Simulation summary

DFT (r2SCAN) gives Au solute atom at a CSL interface of Cu(111) and Ru(0001) (most stable site, one solute atom per 0.72 nm², matched at 13:12 surface cells, rotated by 16.1°, Ru strained by -2.7% and -2.7%) (remark: an idealized interface, with no sites tried inside the Ru) a shortest Au-Cu distance from the solute of 2.56 Å, a Bader charge of the Au solute of -0.58 e and a Voronoi volume of the Au solute of 12.4 Å³.